DFT results

| Crystal | Symmetry | System | Theory | Remark | Result | measured |
|---|---|---|---|---|---|---|
| Cu₂PdPtCo₂ | P4̄m2, #115 | - | BEEF-vdW | doubtful: it includes the strain energy of another functional's geometry | formation enthalpy 0.53 eV/atom | - |
| GaAlS₂Te | Pmm2, #25 | 2 + 2 superlattice | hybrid DFT (HSE06) | - | optical absorption threshold at 10 per micron 3.595 eV; reflectivity R(λ = 589 nm) 17.95 %; RI at 589 nm 2.470; extinction coefficient k at 589 nm 0.000; RI at 193 nm 2.719; extinction coefficient k at 193 nm 1.887 | - |
| CdMgTe₂ | P4/mmm, #123 | - | hybrid DFT (HSE06) | - | computed band gap 0.00 eV | - |
| MgHgS2 | I-42d | - | hybrid DFT (HSE06) | - | volume per atom 24.2 Å³/atom | - |
| AlB2-type titanium diboride | - | - | PET-MAD-S 1.6 (machine-learned potential) | - | formation enthalpy -1.12 eV/atom | formation enthalpy = -324.1 kJ/mol (hexagonal) |
| Pd2Al | I4/mcm | - | HSE12s | - | computed band gap 0.00 eV | - |
| SnCu₃ | I4/mmm, #139 | - | vdW-DF3-opt1 | - | DOS within ~0.4 eV of EF 0.263 states/eV per atom | - |
| SnZnAsP | I2₁2₁2₁, #24 | 1 + 1 superlattice | mBEEF | doubtful: it includes the strain energy of another functional's geometry | formation enthalpy -0.21 eV/atom | - |
| Cu₂Pt₂IrCo | Cm, #8 | 2 + 2 superlattice | MACE-MPA-0 (machine-learned potential) | - | volume per atom 13.7 Å³/atom | - |
| PbSnIr | P4/nmm, #129 | 1 + 1 superlattice | hybrid DFT (HSE06) | doubtful: it includes the strain energy of another functional's geometry | formation enthalpy -0.18 eV/atom | - |
| WMo | P4/nmm, #129 | 4 + 4 superlattice | DFT (r2SCAN) | - | DOS within ~0.4 eV of EF 0.525 states/eV per atom; Hill-averaged Poisson ratio 0.302; polycrystalline P-wave velocity 5.688 km s⁻¹; transverse sound velocity vt of the polycrystalline aggregate 3.028 km s⁻¹; θD from elastic constants 401.7 K | - |
| FeCu₃Se₄ | P4̄3m, #215 | - | hybrid DFT (HSE06) | - | volume per atom 22.0 Å³/atom | - |